Computed values

Within SevenNet-l3i5 (machine-learned potential), SrPbC4N4S4 [C2] is found to have a formation energy of -0.2 eV per atom.
Within HSE06, Ru3Ni2Al5 [P4/mmm] is found to have a formation energy of -0.8 eV per atom.
Ti3TaGa2C2 [P3m1] was studied in PET-MAD-S 1.6 (machine-learned potential), where its formation energy equals -0.8 eV per atom.
LiBaAs [P-6m2] was studied in PET-MAD-S 1.6 (machine-learned potential), where its formation energy equals -1.1 eV per atom.
BaPdAlSi2 [I4mm] was studied in optB88-vdW, where its formation energy equals -0.5 eV per atom.
Within HSE06, Ag4AuSn [C2] is found to have a formation energy of 0.0 eV per atom.
K2WO2F4 [C2/m] was studied in r2SCAN, where its formation energy equals -2.7 eV per atom.
Within HSE06, Cu3Al2GaS6 [C2/m] is found to have a formation energy of -0.8 eV per atom.
Within r2SCAN, RbKMg2P2 [P4mm] is found to have a formation energy of -0.8 eV per atom.
Within r2SCAN, Li2SnGeS4 [I-42m] is found to have a formation energy of -0.9 eV per atom.
Ag2HgSnS3Te [Cm] was studied in HSE06 (remark: doubtful: it includes the strain energy of another functional's geometry), where its formation energy equals -0.3 eV per atom.
InAuZrCl6 [P3m1] was studied in SCAN, where its formation energy equals -1.4 eV per atom.
Within PBEsol, AlSiO3 [P-31m] is found to have a formation energy of -2.7 eV per atom.
Within r2SCAN, HfTiNi2W2 [Imm2] is found to have a formation energy of -0.1 eV per atom.
LaRuRh2B [P4/mmm] was studied in OFR2, where its formation energy equals -0.5 eV per atom.
Within PBEsol+D3(BJ), In3Ga2P3Sb2 [R3m] (remark: doubtful: it includes the strain energy of another functional's geometry) is found to have a formation energy of 0.0 eV per atom.
BiGa3S2Te4 [R3m] was studied in rVV10, where its formation energy equals -0.2 eV per atom.
Sn2GeSi5 [Cmm2] was studied in PET-OMAD-S (machine-learned potential), where its formation energy equals 0.1 eV per atom.
Sn2Ge3Si3 [Amm2] was studied in PBEsol, where its formation energy equals 0.1 eV per atom.
NaAuO2 [Cmcm] was studied in revTPSS (remark: doubtful: it includes the strain energy of another functional's geometry), where its formation energy equals -0.7 eV per atom.
Within r2SCAN+SOC, Ti2GeC [R3m] is found to have a formation energy of -0.9 eV per atom.
HfZr3Pt2 [P4mm] was studied in MS-B86bl, where its formation energy equals -0.8 eV per atom.
Within r2SCAN, Ni3Si [P63/mmc] is found to have a formation energy of -0.4 eV per atom. In the lab, Ni3Si (β', cubic, Pm-3m) shows a formation enthalpy of -35.5 kcal/mol, or -0.385 eV/atom.
Pb2Zn2BiSbF2 [P4mm] was studied in MS0, where its formation energy equals -0.7 eV per atom.
Within r2SCAN+D3(BJ), Pd2PtTeS4Se [P1] is found to have a formation energy of -0.4 eV per atom.
Within r2SCAN, Y4ZnGe3 [P4/mmm] is found to have a formation energy of -0.6 eV per atom.
Within r2SCAN, Al2SeS [P2/m] is found to have a formation energy of -0.9 eV per atom.
Within MS-B86bl, SrCa2Ga3 [P4/mmm] is found to have a formation energy of -0.4 eV per atom.
LiNaGeF6 [P312] was studied in r2SCAN+SOC, where its formation energy equals -3.0 eV per atom.
Within HSE06, IrCoCu2Al4 [Cmm2] (remark: doubtful: it includes the strain energy of another functional's geometry) is found to have a formation energy of -0.5 eV per atom.
BaMgSb [I4/mmm] was studied in PBEsol+D3, where its formation energy equals -0.8 eV per atom.
HfTiWC2 [R3m] was studied in HSE06, where its formation energy equals -0.7 eV per atom.